Calculated properties

Q: What does PBEsol give for wurtzite AlN [P63mc] (+2.25% shear strain between [1-100] and [0001])?
A: The ε$_{s}$ is 8.6.
In experiments on unstrained AlN (P63mc), the static permittivity is 9.